Calculated properties

formula, system, theory, remark, result
"substrate-free HfO₂ film 3 cation layers thick, cut parallel to the (100) plane of the tetragonal P42/nmc crystal", "indices defined for lattice constants 3.6, 3.6, 5.2 Å, nothing adsorbed", HSE06 on r2SCAN+rVV10 geometries, "not checked against measurements; the film left that phase as it relaxed, and what it became depends on the search; the k-mesh can miss a band edge", E_vac − E_VBM at the surface with the higher E_vac 8.66 eV; depth of the valence band maximum below the lower of the two surface vacuum levels 8.12 eV; electron affinity referenced to the higher of the slab's two vacuum levels 2.86 eV; electron affinity (EA) on the lower-vacuum-level side 2.32 eV; calculated E_gap (counting any surface states) 5.80 eV
"m-Hf₀.₅Zr₀.₅O₂ (1̄11) slab in vacuum (P21/c, 6 cation layers)", "Hf and Zr in alternate planes, with 2 H2O taken up on each face, doped with 2 N for O and 1 O vacancy per 44 Å² cell, dopants in the second cation layer at the face with the higher vacuum level before doping", one-shot HSE06 on r2SCAN+rVV10 orbitals and geometries, not checked against measurements; sensitive to the arrangement of H; the k-mesh can miss a band edge, vacuum level minus VBM at the face whose vacuum level was higher before doping 7.07 eV; vacuum level minus VBM at the face whose vacuum level was lower before doping 6.82 eV; electron affinity at the face with the higher pre-doping vacuum level 2.56 eV; electron affinity on the side that had the lower vacuum level in the undoped film 2.31 eV; calculated E_gap (counting any surface states) 4.51 eV